DFT results

MgGa2SiN4 [I-42m] by G₀W₀@r²SCAN -> onset energy of fast electron-initiated impact ionization (G0W0) 10.3 eV, onset energy of fast impact ionization for holes (G0W0) 12.4 eV, G0W0 electron lifetime at 15 eV above the CBM 1.57 fs, calculated Eg (G0W0, as used in the ionization rates) 4.64 eV
SrGa2B2O7 [Cmcm] by G₀W₀@r²SCAN -> onset energy of fast electron-initiated impact ionization (G0W0) 13.6 eV, G0W0 electron lifetime at 15 eV above the CBM 3.97 fs, calculated Eg (G0W0, as used in the ionization rates) 7.13 eV